DFT results

* LiTl<sub>2</sub>VBr<sub>6</sub> (space group P-1): r2SCAN+U+rVV10 shifted to the HSE06 gap long-wavelength limit of the optical refractive index n<sub>∞</sub> 2.07, high-frequency relative permittivity 4.30, refractive index at 589 nm 2.16, static electronic birefringence 0.073, birefringence Δn at 589 nm 0.094, optical absorption edge at 1 μm⁻¹ (direct transitions only) 2.80 eV
* BeCoI<sub>4</sub> (space group I-4): r2SCAN+U+rVV10 shifted to the HSE06 gap long-wavelength limit of the optical refractive index n<sub>∞</sub> 2.06, high-frequency relative permittivity 4.24, refractive index at 589 nm 2.14, static electronic birefringence 0.002, birefringence Δn at 589 nm 0.007, Abbe value 15
* CoAlTeO6 (space group C2/c): r2SCAN+U shifted to the HSE06 gap long-wavelength limit of the optical refractive index n<sub>∞</sub> 2.19, high-frequency relative permittivity 4.80, refractive index at 589 nm 2.47, static electronic birefringence 0.047, birefringence Δn at 589 nm 0.156, optical absorption edge at 1 μm⁻¹ (direct transitions only) 2.38 eV
* C<sub>16</sub>H<sub>6</sub>F<sub>10</sub>N<sub>2</sub> (space group P-1): r2SCAN+rVV10 shifted to the HSE06 gap long-wavelength limit of the optical refractive index n<sub>∞</sub> 1.74, high-frequency relative permittivity 3.03, refractive index at 589 nm 1.80, static electronic birefringence 0.483, birefringence Δn at 589 nm 0.581, Abbe value 15
* Ba6Sb2PN (space group P21/c): r2SCAN+rVV10 shifted to the HSE06 gap long-wavelength limit of the optical refractive index n<sub>∞</sub> 2.76, high-frequency relative permittivity 7.64, refractive index at 589 nm 3.49, static electronic birefringence 0.072, birefringence Δn at 589 nm 0.196, optical absorption edge at 1 μm⁻¹ (direct transitions only) 1.80 eV
* Sr2ScRuO6 (space group C2/m, #12): r2SCAN shifted to the HSE06 gap long-wavelength limit of the optical refractive index n<sub>∞</sub> 2.31, high-frequency relative permittivity 5.34, refractive index at 589 nm 2.50, static electronic birefringence 0.039, birefringence Δn at 589 nm 0.077, optical absorption edge at 1 μm⁻¹ (direct transitions only) 2.86 eV
* KAmAsS<sub>4</sub> (space group P2<sub>1</sub>/m): r2SCAN+rVV10 shifted to the HSE06 gap long-wavelength limit of the optical refractive index n<sub>∞</sub> 2.75, high-frequency relative permittivity 7.57, refractive index at 589 nm 1.92, static electronic birefringence 0.567, birefringence Δn at 589 nm 0.556, optical absorption edge at 1 μm⁻¹ (direct transitions only) 0.98 eV
* LaWN<sub>3</sub> (space group Pmc2<sub>1</sub>): r2SCAN shifted to the HSE06 gap long-wavelength limit of the optical refractive index n<sub>∞</sub> 3.21, high-frequency relative permittivity 10.3, refractive index at 589 nm 3.68, static electronic birefringence 0.382, birefringence Δn at 589 nm 0.747, optical absorption edge at 1 μm⁻¹ (direct transitions only) 1.98 eV
* K2MoCl2F4 (space group C2/m): r2SCAN+U shifted to the HSE06 gap long-wavelength limit of the optical refractive index n<sub>∞</sub> 1.53, high-frequency relative permittivity 2.33, refractive index at 589 nm 1.55, static electronic birefringence 0.105, birefringence Δn at 589 nm 0.119, optical absorption edge at 1 μm⁻¹ (direct transitions only) 4.85 eV
* KInS<sub>2</sub> (space group C2/c): r2SCAN+rVV10 shifted to the HSE06 gap long-wavelength limit of the optical refractive index n<sub>∞</sub> 2.07, high-frequency relative permittivity 4.30, refractive index at 589 nm 2.16, static electronic birefringence 0.016, birefringence Δn at 589 nm 0.023, Abbe value 16
* Na<sub>3</sub>TmBi<sub>2</sub>Se<sub>6</sub> (space group C2/m): r2SCAN+rVV10 shifted to the HSE06 gap long-wavelength limit of the optical refractive index n<sub>∞</sub> 2.86, high-frequency relative permittivity 8.20, refractive index at 589 nm 3.23, static electronic birefringence 0.247, birefringence Δn at 589 nm 0.391, optical absorption edge at 1 μm⁻¹ (direct transitions only) 2.88 eV
* LaTiSe<sub>3</sub> (space group Pnma): r2SCAN shifted to the HSE06 gap long-wavelength limit of the optical refractive index n<sub>∞</sub> 3.22, high-frequency relative permittivity 10.4, refractive index at 589 nm 3.59, static electronic birefringence 0.099, birefringence Δn at 589 nm 0.482, optical absorption edge at 1 μm⁻¹ (direct transitions only) 1.14 eV
* BaHo<sub>2</sub>Te<sub>4</sub> (space group Pnma): r2SCAN+rVV10 shifted to the HSE06 gap long-wavelength limit of the optical refractive index n<sub>∞</sub> 2.76, high-frequency relative permittivity 7.60, refractive index at 589 nm 3.18, static electronic birefringence 0.064, birefringence Δn at 589 nm 0.165, optical absorption edge at 1 μm⁻¹ (direct transitions only) 2.12 eV
* RhSbSe<sub>4</sub> (space group C2/m): r2SCAN+rVV10 shifted to the HSE06 gap long-wavelength limit of the optical refractive index n<sub>∞</sub> 3.76, high-frequency relative permittivity 14.1, refractive index at 589 nm 4.45, static electronic birefringence 0.359, birefringence Δn at 589 nm 1.357, optical absorption edge at 1 μm⁻¹ (direct transitions only) 1.02 eV
* Ga<sub>2</sub>GeSe<sub>4</sub> (space group Cccm): r2SCAN shifted to the HSE06 gap long-wavelength limit of the optical refractive index n<sub>∞</sub> 3.19, high-frequency relative permittivity 10.2, refractive index at 589 nm 3.86, static electronic birefringence 0.080, birefringence Δn at 589 nm 0.450, optical absorption edge at 1 μm⁻¹ (direct transitions only) 2.27 eV
* RbInVCl<sub>6</sub> (space group P-31c): r2SCAN+U+rVV10 shifted to the HSE06 gap long-wavelength limit of the optical refractive index n<sub>∞</sub> 1.72, high-frequency relative permittivity 2.96, refractive index at 589 nm 1.76, static electronic birefringence 0.046, birefringence Δn at 589 nm 0.070, Abbe value 19
* Ba<sub>2</sub>YFeO<sub>5</sub> (space group Cmc2<sub>1</sub>): r2SCAN+U shifted to the HSE06 gap long-wavelength limit of the optical refractive index n<sub>∞</sub> 1.94, high-frequency relative permittivity 3.77, refractive index at 589 nm 1.99, static electronic birefringence 0.049, birefringence Δn at 589 nm 0.055, Abbe value 29
* La<sub>2</sub>PoO<sub>2</sub> (space group I4/mmm): r2SCAN shifted to the HSE06 gap long-wavelength limit of the optical refractive index n<sub>∞</sub> 2.60, high-frequency relative permittivity 6.77, refractive index at 589 nm 2.89, static electronic birefringence 0.191, birefringence Δn at 589 nm 0.359, optical absorption edge at 1 μm⁻¹ (direct transitions only) 2.59 eV
* Ba<sub>3</sub>NiRu<sub>2</sub>O<sub>9</sub> (space group P-3m1): r2SCAN+U shifted to the HSE06 gap long-wavelength limit of the optical refractive index n<sub>∞</sub> 2.54, high-frequency relative permittivity 6.47, refractive index at 589 nm 2.81, static electronic birefringence 0.004, birefringence Δn at 589 nm 0.005, optical absorption edge at 1 μm⁻¹ (direct transitions only) 2.65 eV
* NaLa(SO<sub>4</sub>)<sub>2</sub>·H<sub>2</sub>O (space group P3<sub>1</sub>21): r2SCAN shifted to the HSE06 gap long-wavelength limit of the optical refractive index n<sub>∞</sub> 1.57, high-frequency relative permittivity 2.47, refractive index at 589 nm 1.58, static electronic birefringence 0.026, birefringence Δn at 589 nm 0.027, Abbe value 84 [lab value: refractive index 1.564 (single crystal, at 589 nm, in the basal plane)]
* LaMgB<sub>5</sub>O<sub>10</sub> (space group P2<sub>1</sub>/c): r2SCAN shifted to the HSE06 gap long-wavelength limit of the optical refractive index n<sub>∞</sub> 1.68, high-frequency relative permittivity 2.83, refractive index at 589 nm 1.69, static electronic birefringence 0.028, birefringence Δn at 589 nm 0.029, Abbe value 91
* NpOBr4 (space group I4/m): r2SCAN+rVV10 shifted to the HSE06 gap long-wavelength limit of the optical refractive index n<sub>∞</sub> 2.39, high-frequency relative permittivity 5.70, refractive index at 589 nm 3.34, static electronic birefringence 0.407, birefringence Δn at 589 nm 1.303, optical absorption edge at 1 μm⁻¹ (direct transitions only) 1.97 eV
* Rb<sub>2</sub>AgBi (space group Cmcm): r2SCAN shifted to the HSE06 gap + SOC long-wavelength limit of the optical refractive index n<sub>∞</sub> 2.81, high-frequency relative permittivity 7.88, refractive index at 589 nm 3.79, static electronic birefringence 0.537, birefringence Δn at 589 nm 1.617, optical absorption edge at 1 μm⁻¹ (direct transitions only) 1.46 eV
* NpBr<sub>3</sub>F (space group Ima2): r2SCAN+rVV10 shifted to the HSE06 gap long-wavelength limit of the optical refractive index n<sub>∞</sub> 2.04, high-frequency relative permittivity 4.15, refractive index at 589 nm 2.16, static electronic birefringence 0.113, birefringence Δn at 589 nm 0.158, optical absorption edge at 1 μm⁻¹ (direct transitions only) 2.53 eV
* C<sub>16</sub>H<sub>20</sub>MnN<sub>8</sub>O<sub>6</sub> (space group P-1): r2SCAN+rVV10 shifted to the HSE06 gap long-wavelength limit of the optical refractive index n<sub>∞</sub> 1.82, high-frequency relative permittivity 3.31, refractive index at 589 nm 1.61, static electronic birefringence 0.494, birefringence Δn at 589 nm 0.369, optical absorption edge at 1 μm⁻¹ (direct transitions only) 1.89 eV
* SrTcO<sub>4</sub>F (space group C2/m): r2SCAN shifted to the HSE06 gap long-wavelength limit of the optical refractive index n<sub>∞</sub> 1.77, high-frequency relative permittivity 3.14, refractive index at 589 nm 1.82, static electronic birefringence 0.045, birefringence Δn at 589 nm 0.049, Abbe value 25
* CaCuF<sub>5</sub> (space group P2<sub>1</sub>/c): r2SCAN shifted to the HSE06 gap long-wavelength limit of the optical refractive index n<sub>∞</sub> 1.61, high-frequency relative permittivity 2.60, refractive index at 589 nm 1.66, static electronic birefringence 0.100, birefringence Δn at 589 nm 0.135, Abbe value 17
* TlAg2SbCl6 (space group R-3): r2SCAN shifted to the HSE06 gap + SOC long-wavelength limit of the optical refractive index n<sub>∞</sub> 2.13, high-frequency relative permittivity 4.55, refractive index at 589 nm 2.26, static electronic birefringence 0.035, birefringence Δn at 589 nm 0.035, Abbe value 10
* HSO<sub>3</sub>F (space group P2<sub>1</sub>2<sub>1</sub>2<sub>1</sub>): r2SCAN+rVV10 shifted to the HSE06 gap long-wavelength limit of the optical refractive index n<sub>∞</sub> 1.51, high-frequency relative permittivity 2.27, refractive index at 589 nm 1.51, static electronic birefringence 0.085, birefringence Δn at 589 nm 0.087, Abbe value 90
* AgB12H12 (space group P-1): r2SCAN+rVV10 shifted to the HSE06 gap long-wavelength limit of the optical refractive index n<sub>∞</sub> 2.64, high-frequency relative permittivity 6.97, refractive index at 589 nm 1.65, static electronic birefringence 1.328, birefringence Δn at 589 nm 0.279, optical absorption edge at 1 μm⁻¹ (direct transitions only) 1.07 eV
* Sr<sub>3</sub>O<sub>2</sub>(SO<sub>4</sub>) (space group Cmc2<sub>1</sub>): r2SCAN shifted to the HSE06 gap long-wavelength limit of the optical refractive index n<sub>∞</sub> 1.68, high-frequency relative permittivity 2.81, refractive index at 589 nm 1.70, static electronic birefringence 0.035, birefringence Δn at 589 nm 0.038, Abbe value 43
* monoclinic TmO(OH): r2SCAN shifted to the HSE06 gap long-wavelength limit of the optical refractive index n<sub>∞</sub> 1.82, high-frequency relative permittivity 3.33, refractive index at 589 nm 1.85, static electronic birefringence 0.048, birefringence Δn at 589 nm 0.049, Abbe value 55